{"compound": "Ge(111):H (1 ML H on the top Ge atoms) after adsorption of 14.4 O per nm²", "system": "1.25 nm^2 surface supercell", "method": "HSE06//r²SCAN+rVV10", "remark": "a rebuilt layer, which a real surface needn't reach; r2SCAN+rVV10 missed its lab check on level shifts", "modification-induced vacuum level shift, measured against the potential deep inside the slab [eV]": 0.99}
{"compound": "fluorinated α-Al₂O₃ (0001) surface with 15.3 bridging F/nm², after uptake of 5.8 HF/nm²", "system": "1.37 nm^2 surface supercell", "method": "RPBE//r²SCAN+rVV10", "remark": "a rebuilt layer, which a real surface needn't reach", "modification-induced vacuum level shift, measured against the potential deep inside the slab [eV]": -0.89}
{"compound": "9.3 S-for-O substitutions per nm² on initially bare bixbyite Y₂O₃(111)", "system": "1.94 nm^2 surface supercell", "method": "r²SCAN+rVV10", "remark": "a rebuilt layer, which a real surface needn't reach", "modification-induced vacuum level shift, measured against the potential deep inside the slab [eV]": 1.55}
{"compound": "slab of AlN(0001) passivated with OH on ¾ of its uppermost Al atoms and H₂O on the remaining ¼, after one-for-one replacement of OH by Br to a coverage of 9.0 Br/nm²", "system": "1.00 nm^2 surface supercell", "method": "HSE06//r²SCAN+rVV10", "remark": "a rebuilt layer, which a real surface needn't reach; the polar slab has an unscreened field; the starting surface has a lower form", "modification-induced vacuum level shift, measured against the potential deep inside the slab [eV]": 1.88}
{"compound": "clean (2×2) adatom-reconstructed Si(111) surface, with rest atoms, after uptake of 10.4 Br atoms/nm²", "system": "1.53 nm^2 surface supercell", "method": "rev-vdW-DF2//r²SCAN+rVV10", "remark": "a rebuilt layer, which a real surface needn't reach; r2SCAN+rVV10 missed its lab check on level shifts", "modification-induced vacuum level shift, measured against the potential deep inside the slab [eV]": 0.76}
{"compound": "clean 4H-SiC(11-20) after uptake of 3.7 HF/nm²", "system": "1.07 nm^2 surface supercell", "method": "RPBE//r²SCAN+rVV10", "remark": "r2SCAN+rVV10 missed its lab check on level shifts", "modification-induced vacuum level shift, measured against the potential deep inside the slab [eV]": 0.13}
{"compound": "slab of GaN(0001) passivated with OH on ¾ of its uppermost Ga atoms and H₂O on the remaining ¼, at an added HF coverage of 7.6 per nm²", "system": "1.05 nm^2 surface supercell", "method": "HSE06//r²SCAN+rVV10", "remark": "a rebuilt layer, which a real surface needn't reach; the polar slab has an unscreened field; the starting surface has a lower form", "modification-induced vacuum level shift, measured against the potential deep inside the slab [eV]": 0.76}
{"compound": "hydroxylated MgO(111) (13.1 bridging OH/nm²) after OH → F exchange at 13.1 sites per nm²", "system": "0.92 nm^2 surface supercell", "method": "HSE06//r²SCAN+rVV10", "modification-induced vacuum level shift, measured against the potential deep inside the slab [eV]": 4.40}
{"compound": "α-quartz SiO₂(0001) with 9.7 F per nm², after replacing 1.4 O per nm² by 2 F each", "system": "1.44 nm^2 surface supercell", "method": "RPBE//r²SCAN+rVV10", "modification-induced vacuum level shift, measured against the potential deep inside the slab [eV]": 0.01}